DFT results

crystal; symmetry; theory; Debye temperature from elastic constants [K]
Al2AsP; P-4m2, #115; GGA-PBEsol; 441.9
PtNi3Al4; Cmmm, #65; GGA-PBEsol; 425.5
Zn2Hg2S3Se; Pmm2, #25; GGA-PBE; 217.2
HfZrCN; P3m1; GGA-PBE; 544.7